compound	system	functional	remark	Zr-91 spin-dipolar hyperfine constant A$_{dip}$ (A∥ = A$_{iso}$ + 2A_dip) [MHz]
baddeleyite (zirconia)	Cl$_{O}$-Mg$_{Zr}$, charge -2, spin 1/2, on the O site with 3 Zr at a mean 2.09 Å, about C1 symmetry, nucleus: Zr with 7 O at 2.04 to 2.30 Å, 5.63 Å from the atom with the most spin	DD-PBE0 on HSE06 geometries	hardly checked against measurements for such a metal; the orbital term is left out, and may be large; the isotropic part lacks core polarization	0.40